compound & space group & theory & result \\
\hline
Ag$_3$F$_8$ & P2$_1$/c & r2SCAN & elastic constant C$_{11}$ 39.3 GPa; elastic constant C$_{12}$ 16.8 GPa; elastic constant C$_{13}$ 15.3 GPa; elastic constant C$_{22}$ 53.5 GPa; elastic constant C$_{23}$ 21.0 GPa; elastic constant C$_{33}$ 72.5 GPa \\
KCr$_3$S$_5$ & C2/m & r2SCAN & elastic constant C$_{44}$ 48.8 GPa; elastic constant C$_{55}$ 37.3 GPa; elastic constant C$_{66}$ 32.3 GPa; elastic constant C$_{15}$ -1.8 GPa; elastic constant C$_{25}$ 2.1 GPa; elastic constant C$_{35}$ -2.0 GPa \\
CaAs2P & P-1 & r2SCAN & elastic constant C$_{24}$ -6.4 GPa; elastic constant C$_{25}$ -2.9 GPa; elastic constant C$_{26}$ 1.7 GPa; elastic constant C$_{34}$ -2.4 GPa; elastic constant C$_{35}$ 12.9 GPa; elastic constant C$_{36}$ -8.8 GPa \\
ZnMnSnO$_4$ & P4$_1$22 & r2SCAN+U & elastic constant C$_{11}$ 252 GPa; elastic constant C$_{12}$ 98.4 GPa; elastic constant C$_{13}$ 121 GPa; elastic constant C$_{33}$ 206 GPa; elastic constant C$_{44}$ 74.0 GPa; elastic constant C$_{66}$ 48.4 GPa \\
Tb$_4$MgIr & F$\bar{4}$3m & r2SCAN & elastic constant C$_{11}$ 97.7 GPa; elastic constant C$_{12}$ 41.3 GPa; elastic constant C$_{44}$ 25.3 GPa \\
K$_2$(HF)$_4$(HF$_2$)F & P2$_1$/c & r2SCAN & elastic constant C$_{46}$ -0.2 GPa \\
D022 VAl$_3$ & I4/mmm & r2SCAN & elastic constant C$_{11}$ 245 GPa; elastic constant C$_{12}$ 102 GPa; elastic constant C$_{13}$ 52.5 GPa; elastic constant C$_{33}$ 286 GPa; elastic constant C$_{44}$ 116 GPa; elastic constant C$_{66}$ 149 GPa \\
FeTiRuO6 & P-31c & r2SCAN+U & elastic constant C$_{11}$ 365 GPa; elastic constant C$_{12}$ 141 GPa; elastic constant C$_{13}$ 131 GPa; elastic constant C$_{33}$ 249 GPa; elastic constant C$_{44}$ 105 GPa; elastic constant C$_{15}$ -12.1 GPa \\
Heusler Rh$_2$CuSn & - & r2SCAN & elastic constant C$_{11}$ 253 GPa; elastic constant C$_{12}$ 174 GPa; elastic constant C$_{44}$ 108 GPa \\
Zn2GeF6 & P-31m & r2SCAN & elastic constant C$_{11}$ 137 GPa; elastic constant C$_{12}$ 83.2 GPa; elastic constant C$_{13}$ 70.3 GPa; elastic constant C$_{33}$ 86.2 GPa; elastic constant C$_{44}$ 33.9 GPa; elastic constant C$_{15}$ -7.9 GPa \\
C4H20Cl4CoN2O4 & P-1 & r2SCAN+U+rVV10 & elastic constant C$_{44}$ 7.1 GPa; elastic constant C$_{55}$ 9.9 GPa; elastic constant C$_{66}$ 5.6 GPa; elastic constant C$_{14}$ -0.9 GPa; elastic constant C$_{15}$ 8.0 GPa; elastic constant C$_{16}$ 1.1 GPa \\
RbZnBP$_2$O$_8$ & P$\bar{1}$ & r2SCAN & elastic constant C$_{11}$ 72.8 GPa; elastic constant C$_{12}$ 21.1 GPa; elastic constant C$_{13}$ 15.5 GPa; elastic constant C$_{22}$ 53.0 GPa; elastic constant C$_{23}$ 22.2 GPa; elastic constant C$_{33}$ 75.5 GPa \\
Hf$_2$TiNi$_4$Ge$_4$ & Immm & r2SCAN & elastic constant C$_{44}$ 90.5 GPa; elastic constant C$_{55}$ 82.6 GPa; elastic constant C$_{66}$ 112 GPa \\
La$_4$FeZn & C2/c & r2SCAN & elastic constant C$_{46}$ 0.9 GPa \\
Sc$_4$RhZn$_2$In & R$\bar{3}$m & r2SCAN & elastic constant C$_{11}$ 155 GPa; elastic constant C$_{12}$ 71.8 GPa; elastic constant C$_{13}$ 45.7 GPa; elastic constant C$_{33}$ 190 GPa; elastic constant C$_{44}$ 40.3 GPa; elastic constant C$_{14}$ -14.8 GPa \\
Ba4Bi5As2 & P2/m & r2SCAN+rVV10 & elastic constant C$_{44}$ 21.2 GPa; elastic constant C$_{55}$ 3.6 GPa; elastic constant C$_{66}$ 19.8 GPa; elastic constant C$_{15}$ -1.2 GPa; elastic constant C$_{25}$ 2.3 GPa; elastic constant C$_{35}$ -1.0 GPa \\
La$_2$Rh$_3$PdP$_4$ & P$\bar{4}$m2 & r2SCAN & elastic constant C$_{11}$ 242 GPa; elastic constant C$_{12}$ 95.8 GPa; elastic constant C$_{13}$ 115 GPa; elastic constant C$_{33}$ 247 GPa; elastic constant C$_{44}$ 79.4 GPa; elastic constant C$_{66}$ 33.6 GPa \\
Hg$_2$BeTe$_3$ & Cmc2$_1$ & r2SCAN+rVV10 & elastic constant C$_{11}$ 76.0 GPa; elastic constant C$_{12}$ 38.2 GPa; elastic constant C$_{13}$ 27.4 GPa; elastic constant C$_{22}$ 78.7 GPa; elastic constant C$_{23}$ 28.2 GPa; elastic constant C$_{33}$ 92.0 GPa \\
Bi$_2$ScCrO$_6$ & P2$_1$/c & r2SCAN+U & elastic constant C$_{11}$ 273 GPa; elastic constant C$_{12}$ 147 GPa; elastic constant C$_{13}$ 123 GPa; elastic constant C$_{22}$ 261 GPa; elastic constant C$_{23}$ 117 GPa; elastic constant C$_{33}$ 294 GPa \\
Y6AuSe3S2 & C2/m & r2SCAN & elastic constant C$_{11}$ 136 GPa; elastic constant C$_{12}$ 41.7 GPa; elastic constant C$_{13}$ 54.4 GPa; elastic constant C$_{22}$ 137 GPa; elastic constant C$_{23}$ 55.1 GPa; elastic constant C$_{33}$ 118 GPa \\
Ag$_2$CoF$_6$ & P2$_1$/c & r2SCAN+U & elastic constant C$_{11}$ 43.9 GPa; elastic constant C$_{12}$ 16.7 GPa; elastic constant C$_{13}$ 36.5 GPa; elastic constant C$_{22}$ 43.4 GPa; elastic constant C$_{23}$ 36.2 GPa; elastic constant C$_{33}$ 78.7 GPa \\
Ca$_2$LaIn$_3$ & Cmmm & r2SCAN & elastic constant C$_{11}$ 87.4 GPa; elastic constant C$_{12}$ 6.7 GPa; elastic constant C$_{13}$ 33.6 GPa; elastic constant C$_{22}$ 84.1 GPa; elastic constant C$_{23}$ 35.1 GPa; elastic constant C$_{33}$ 58.7 GPa \\
IrGe$_2$ & Pnnm & r2SCAN & elastic constant C$_{44}$ 46.0 GPa; elastic constant C$_{55}$ 120 GPa; elastic constant C$_{66}$ 91.4 GPa \\
KHC$_4$O$_4$Cl$_2$ & P1 & r2SCAN & elastic constant C$_{24}$ 0.3 GPa; elastic constant C$_{25}$ -5.7 GPa; elastic constant C$_{26}$ 4.4 GPa; elastic constant C$_{34}$ 2.2 GPa; elastic constant C$_{35}$ -1.5 GPa; elastic constant C$_{36}$ 1.3 GPa \\